Calculated properties

HISS gives a 2D sheet of Mo₃S₂Se₃Te [Cm] (1L) (remark: doubtful) an electron affinity of 3.6 eV.
r2SCAN meta-GGA predicts that Hf on the Zr site (Hf_{Zr}) in half-Heusler PdZrGe (1 of 8 replaced) has a substitution energy of 0.2 eV.
HSEsol gives ScYN₂ [Pmmm] a theoretical band gap of 0.9 eV.
r2SCAN+SOC gives GaIn₂Sc₂N₅ [C2/m] a formation energy of -0.8 eV per atom.